Computed values

1. NiAl (CsCl prototype), Σ3 (112)[1$\bar{1}$0] symmetric tilt grain boundary, Mo on Al site, solute swapped for an Al atom 3.6 Å from the plane of the boundary, one per 0.80 nm² of boundary area: r²SCAN (remark: not checked against measurements) segregation energy from a substitutional site in bulk NiAl (negative if bound) -0.04 eV
2. Cl_Ni substitutional defect at the NiAl(110)/Ru(0001) coincidence-lattice interface, 0.93 nm² of interface per solute atom, supercell with 8:15 surface cells, rotation angle 30°, in-plane strains in Ru of -0.2% and -2.2%: RPBE (remark: not checked against measurements; an idealized interface, with no sites tried inside the Ru) segregation energy from a substitutional site in bulk NiAl (negative if bound) (most stable site) -1.60 eV